Computed values

Crystal, Symmetry, Case, Theory, Remark, Calculated energy band gap [eV]
NbMoAs₄, P2/m, -, OFR2, -, 0.00
NiCo₃Ge₃Si, R3, -, optPBE-vdW, -, 0.00
Ca₂VCrF₁₀, P1̄, at 6 GPa, HSE06 hybrid DFT, -, 3.69
triclinic CaGe₂O₅, -, +2% isotropic strain within the (010) plane, HSE06 hybrid DFT, -, 4.28
C₁₀H₄Cl₄N₂O₂, C2/c, at 3 GPa, HSE06+D3(BJ), -, 3.37
Cu₂SnO₄, C2/m, at the lattice parameters of Cd₂SnO₄, OFR2, -, 0.00
C₂As₂Te₃, Pnma, -, DFT-LDA, -, 0.35
Cr3NbV2N6, P3m1, -, TASK, doubtful, 0.00
TaMo₂B₂, P4/mbm, +2.4% isotropic strain within the (001) plane, r2SCAN meta-GGA, -, 0.00
Ca₂MnBiO₆, C2/m, -2.4% uniaxial strain parallel to [010], DFT (PBEsol), -, 0.00
C₂₀H₁₄N₂O₈, P1̄, at 8 GPa, DD-RSH-CAM, -, 3.36
Ti₂HfMoC₄, C2/m, at the lattice parameters of Ti₂VMoC₄, rMS-RPBEl, -, 0.00
ZnGaAlSe3Te, P1, -, N12, -, 1.70
H₅NCl₂, Imm2, -, PBEsol+D3, -, 6.21
RuCu₃Ga₅, I4̄m2, at 20 GPa, WC, -, 0.00
ZnAlPSe, R3m, -, DFT-LDA, -, 1.82